First-principles data

Task: estimate the r2SCAN+rVV10 result for rutile TiO2 with 1 Y for Ti and 1 interstitial Li in 8 formula units (lowest arrangement found, stress-free, space group P1, the ideal rutile cell's axes a ≤ b) (remark: not checked against measurements; the cell is polar, so this may be a frozen ferroelectric's response; undoped rutile TiO2 comes out much too soft; includes local shifts around the defects).
Answer: ionic polarization from formal charges 12.6 μC/cm²